Simulation summary

Compound; Space group; Functional; Remark; Result
CaZrGeO5; C2/c, monoclinic; DFT (r2SCAN); without LO-TO splitting; highest Γ-point phonon frequency 857 cm^-1
WNb; P2_1/m, monoclinic; DFT (PBEsol); -; intrinsic resistivity at 300 K 5 micro-ohm cm
CuCdGaTe3; Cm, monoclinic; DFT (PBEsol); -; "ρ 5.985 g/cm^3; ⟨dNN⟩ 2.597 Å; unit-cell edge length a 14.40 Å; b-axis length 4.345 Å; cell length c 6.165 Å; β (conventional cell) 115.3 °"
MgCd3S3Se; P3m1; DFT (r2SCAN); -; volume 26 Å³ per atom